Simulation summary

Calculations on the reaction HfCp(NMe2)3 → Hf(C5H5)(NMe2)2* + NMe2* (HfCp(NMe2)3 = (cyclopentadienyl)tris(dimethylamido)hafnium) at a full inhibitor layer of diethyl sulfide (bound by Et2S → C2H5S* + C2H5*; 2.7 per nm²) on clean (110) surface of tungsten (slab cell with a surface area of 1.48 nm²) with rev-vdW-DF2//r2SCAN+rVV10 (remark: not checked against measurements; from a constrained structure, not a true saddle; the inhibitors move aside, over an unknown barrier) yield a transition-state energy relative to the separated reactants of 2.10 eV, an energy barrier with respect to the adsorbed state of 2.73 eV and a shift of the transition-state energy by the inhibitor, inhibited less uninhibited surface, each at its best site of 4.48 eV.
With ωB97M-V//r2SCAN+rVV10, we obtain for the reaction Hf(NMe2)4 → HfC8H24N4(H)* (in which the surface's O-H bond parts, with what it took from the surface in brackets; Hf(NMe2)4 = tetrakis(dimethylamido)hafnium) at a full inhibitor layer of chlorotrimethylsilane (bound by SiMe3Cl + H* → SiC3H9* + HCl; 2.5 per nm²), less one molecule per cell, on amorphous HfO2 film surface with an areal OH density of 6.7/nm² (slab cell with a surface area of 1.19 nm²) (remark: not checked against measurements; one patch of a glass that a learned potential made) a transition-state energy relative to the separated reactants of -0.91 eV, an energy barrier with respect to the adsorbed state of 0.29 eV and a shift of the transition-state energy by the inhibitor, inhibited less uninhibited surface, each at its best site of 1.74 eV.
With HSE06-D3(BJ)//r2SCAN+rVV10, we obtain for the reaction [C5H7O2]* + Ru(EtCp)(NC4H4) → EtCp* + [C5H7O2]Ru(NC4H4) (Ru(EtCp)(NC4H4) = (ethylcyclopentadienyl)(pyrrolyl)ruthenium) at a full inhibitor layer of acetylacetone (enol) (bound by Hacac + NH2* → C5H7O2* + NH3; 3.4 per nm²), less one molecule per cell, on a-Si3N4 slab terminated by NH2 (4.3 nm⁻²) and NH (4.3 nm⁻²) (slab cell with a surface area of 1.16 nm²) (remark: not checked against measurements; from a constrained structure, not a true saddle; its edge-sharing tetrahedra may be unusually reactive; one patch of a glass that a learned potential made; the slab has a lower form) a transition-state energy relative to the separated reactants of 5.93 eV and an energy barrier with respect to the adsorbed state of 6.74 eV.
With optB88-vdW//r2SCAN+rVV10, we obtain for the reaction [C2H3O2]* + MoOCl4 → Cl* + [C2H3O2]MoOCl3 at a full inhibitor layer of acetic acid (bound by AcOH + OH* → C2H3O2* + H2O; 3.4 per nm²), less one molecule per cell, on amorphous SiO2 film surface with an areal OH density of 4.1/nm² (slab cell with a surface area of 1.45 nm²) (remark: not checked against measurements; from a constrained structure, not a true saddle; one patch of a glass that a learned potential made; the slab has a lower form) a transition-state energy relative to the separated reactants of 0.76 eV and an energy barrier with respect to the adsorbed state of 1.77 eV.
With rev-vdW-DF2//r2SCAN+rVV10, we obtain for the reaction Ru(EtCp)(dmpd) → C14H19Ru* + H* (by C-H scission; Ru(EtCp)(dmpd) = (2,4-dimethylpentadienyl)(ethylcyclopentadienyl)ruthenium) at a full inhibitor layer of acetic acid (bound by AcOH → C2H3O2* + ½ H2; 7.6 per nm²) on clean (0001) surface of ruthenium (slab cell with a surface area of 1.57 nm²) (remark: not checked against measurements; from a constrained structure, not a true saddle; the inhibitors move aside, over an unknown barrier) a transition-state energy relative to the separated reactants of 3.52 eV, an energy barrier with respect to the adsorbed state of 3.93 eV and a shift of the transition-state energy by the inhibitor, inhibited less uninhibited surface, each at its best site of 4.69 eV.
With rev-vdW-DF2//r2SCAN+rVV10, we obtain for the reaction B2H6 → B2H6* (in which its B-H bond parts) on amorphous Al2O3 with 7.2 OH per nm² (1.11 nm² cell) (remark: r2SCAN+rVV10 missed its lab check on barriers; one patch of a glass that a learned potential made; the slab has a lower form) a transition-state energy relative to the separated reactants of -0.05 eV.